* (010) Rb₂P₂MnS₆ surface (No. 14), thickness t = 6.1 Å: HSE06 hybrid DFT surface energy 0.1 J m⁻²
* BaMg₆AgAu₃ (No. 38): PET-OMAD-S (machine-learned potential) bulk modulus B0 55 GPa
* Heusler MnPd₂In, nickel substitutional on manganese (Ni_Mn), site fraction 1/8: r2SCAN meta-GGA average DOS within approximately ±0.4 eV of the Fermi level 0.427 states/eV per atom, spin polarization around the Fermi energy -18.66 %, net spin magnetisation per cell 31.7 Bohr magnetons, largest local magnetic moment (spin contribution) 4.308 Bohr magnetons
* (110) PtGeS surface (No. 29), thickness t = 8.3 Å: PET-OMat-S+D3(BJ) (machine-learned potential) surface energy 1.7 J m⁻²
* TaSn₂S₄Se₂ (No. 8), ultrathin sheet, thickness 1 layer: HSE06+D3(BJ) (remark: doubtful: it includes the strain energy of another functional's geometry) ΔHf -0.5 eV per atom
* MgHf₂O₅ (No. 63): DFT-LDA (remark: doubtful: it includes the strain energy of another functional's geometry) ΔHf -3.6 eV per atom
* Hf2ZrTiSe8 (P2), sheet, 2 layers: rev-vdW-DF2 (remark: doubtful: the gap is so narrow that the bands may be crossed or inverted) calculated direct band gap 0.140 eV
* Ti₃Nb₂Al₂ (No. 166): DFT-LDA average DOS within approximately ±0.4 eV of the Fermi level 1.125 states/eV per atom
* (110) ordered Hf₀.₂Ti₀.₈C surface (No. 139), thickness t = 8.7 Å: r²SCAN+rVV10 work function Φ 4.4 eV
* (001) ZrTiSi surface (No. 139), thickness t = 7.3 Å: HSE12s work function Φ 3.2 eV
* Sc₂Pt₃CuSi₄ (No. 115), neutral silicon on the platinum site (Si_Pt) (5-fold site), 40-atom host supercell, chemical potentials taken from the elemental phases: r²SCAN+D3(BJ) (remark: doubtful: it includes the strain energy of another functional's geometry) defect formation energy 2.3 eV
* Co₃Ni₃Cu (No. 176): r2SCAN meta-GGA unit cell dimension a 6.568 Å, unit-cell parameter c 4.031 Å
* InGeTe₃ (No. 162), ultrathin sheet, 4 monolayers: HSE06+D3(BJ) calculated direct band gap 1.187 eV
* FeCuTi4Si4 (Cm): PET-OMat-S (machine-learned potential) bulk modulus B0 151 GPa
* In₄Ga₃P₃Sb₄ (No. 1): HSE06 hybrid DFT calculated max. energy gap near EF 0.580 eV, calculated energy gap between occupied and unoccupied states 0.580 eV
* Nb2Te3 (C2/m), (100) surface, 12.4 Å film: optB88-vdW average DOS within approximately ±0.2 eV of the Fermi level 0.497 states/eV per atom
* RuAgF6 (P-31c), Co substituting for Ru, 1 in 6: HSE06 hybrid DFT calculated max. energy gap near EF 1.131 eV, calculated energy gap between occupied and unoccupied states 0.210 eV, net spin magnetisation per cell 17 Bohr magnetons, largest local magnetic moment (spin contribution) 1.911 Bohr magnetons
* CdCuSi₂P₄ (No. 82): DFT (PBEsol) average DOS within approximately ±0.4 eV of the Fermi level 0.448 states/eV per atom, shear modulus (VRH average) 27.62 GPa, E_Hill 75.28 GPa, ω_max(Γ) of the simulation cell 465.7 cm-1, formation energy referenced to the I-42d phases of CuSiP₂ and CdSiP₂ 32.17 meV atom⁻¹, ν_VRH 0.363
* (001) VSnS₄ surface (No. 14), thickness t = 6.2 Å: HSE12 net spin moment 0.2 μ_B/atom
* hexagonal perovskite Ba₅Ta₄O₁₅: DFT (PBEsol) directionally averaged hole effective mass (harmonic mean) 1.484 m_e
* Ba₂RuZnN (No. 123), carbon substitutional on nitrogen (C_N), site fraction 1/6: HISS average DOS within approximately ±0.4 eV of the Fermi level 0.481 states/eV per atom
* Au5Ag (P4/mmm), neutral N interstitial, 24-atom cell, Ag-rich: r2SCAN meta-GGA defect formation energy 4.0 eV
* AmOCl (No. 129): LDA+U (remark: doubtful) average DOS within approximately ±0.4 eV of the Fermi level 0.002 states/eV per atom
* (010) B₃PAsSb surface (No. 8), thickness t = 3.4 Å: DFT-LDA CBM depth below vacuum 4.5 eV